When NbZr$_2$CN$_2$ in I4/mmm is calculated with r²SCAN, the magnetization M is 0.00 μB per atom.
We ran rev-vdW-DF2 on RhBiTe in P2$_1$3 and found that its magnetization M is 0.00 μB per atom.
When Mo$_2$BaP$_2$ in I4/mmm is calculated with r²SCAN, the magnetization M is 0.00 μB per atom.
When CsCl3 in Pnma is calculated with r²SCAN+rVV10, the magnetization M is 0.00 μB per atom.
When HgSO$_4$ (mercuric sulfate) in Pmn2$_1$ is calculated with r²SCAN+rVV10, the magnetization M is 0.00 μB per atom.
We ran r²SCAN on Ti$_2$RbO$_2$F$_5$ in Pmm2 and found that its magnetization M is 0.00 μB per atom.
We ran r²SCAN on Sm$_2$O$_2$Se in P$\bar{3}$m1 (remark: 4f moments left out) and found that its magnetization M is 0.00 μB per atom.
When HoBiHg2O6 in R-3 is calculated with r²SCAN (remark: 4f moments left out), the magnetization M is 0.00 μB per atom.